Calculated properties

Calculations on interstitial S in Cu2HgSiTe2Se2 (C2) with the study of a defect (r2SCAN+rVV10, against HSE06's band edges) yield a defect's formation energy in mid-gap, under the growth that favours it of 2.08 eV and an interstitial's formation energy in mid-gap, from its element of 1.08 eV.